Calculated properties

Q: What does r2SCAN on HSE06 geometries give for a substitutional selenium dopant adjacent to a vacancy in elemental silicon (Si) (charge +1, spin 1/2, about Cs symmetry, nucleus: Si with 3 Si at 2.36 to 2.48 Å, 3.68 Å from the atom with the most spin, mean of 2 alike) (remark: the isotropic part lacks core polarization)?
A: The isotropic hyperfine constant a(²⁹Si) is -43.1 MHz and the b(²⁹Si) (A∥ = a + 2b) is -2.37 MHz.

Q: What does r2SCAN on HSE06 geometries give for B on Si's site next to a vacancy of N in beta-Si3N4 (P63/m) (charge +1, spin 1/2, on the N site with 3 Si at a mean 1.73 Å, about Cs symmetry, nucleus: Si with 4 N at 1.72 to 1.75 Å, 2.98 Å from the atom with the most spin, mean of 2 alike) (remark: this charge is never the stable one; the isotropic part lacks core polarization)?
A: The isotropic hyperfine constant a(²⁹Si) is -7.99 MHz and the b(²⁹Si) (A∥ = a + 2b) is -0.50 MHz.

Q: What does r2SCAN on HSE06 geometries give for As on Si's site next to a vacancy of Si in alpha-quartz SiO2 (P3221) (charge 0, spin 1/2, about C1 symmetry, nucleus: Si with 4 O at 1.60 to 1.61 Å, 4.13 Å from the atom with the most spin) (remark: the isotropic part lacks core polarization)?
A: The isotropic hyperfine constant a(²⁹Si) is -0.77 MHz and the b(²⁹Si) (A∥ = a + 2b) is -0.26 MHz.

Task: estimate the r2SCAN on HSE06 geometries result for titanium on the silicon site adjacent to a carbon vacancy in 4H-carborundum (4H polytype, charge +1, spin 1/2, on the hexagonal site of C and the quasi-cubic site of Si, about Cs symmetry, nucleus: Si with 3 C at 1.86 to 1.87 Å, 2.82 Å from the atom with the most spin) (remark: the isotropic part lacks core polarization).
Answer: isotropic hyperfine constant a(²⁹Si) -111 MHz and b(²⁹Si) (A∥ = a + 2b) -23.2 MHz